First-principles data

Formula & Symmetry & System & Functional & Result \\
\hline
tetragonal Nb$_3$B$_2$ & P4/mbm, No. 127 & Nb 3d core level, reference: niobium, in space group 229 & r2SCAN & XPS binding energy referenced to E$_F$ 202.79 eV; chemical shift of the core level 0.49 eV; initial-state contribution to the binding energy shift 0.25 eV; relaxation contribution to the binding energy shift 0.24 eV \\
monoclinic V$_2$Co$_2$MgO$_8$ & C2/m, No. 12 & at 600 kelvin & r²SCAN+U & lattice thermal conductivity κ$_L$ 3.7 W m-1 K-1; lattice thermal conductivity without isotope scattering 3.7 W m-1 K-1; lattice thermal conductivity of a polycrystal with 100 nm grains 3.0 W m-1 K-1; phonon thermal diffusivity 1.1 mm²/s; isochoric heat capacity per unit volume 3.44 MJ/(m³ K); heat-capacity-weighted relative anharmonic linewidth (% of phonon frequency) 4.2 \\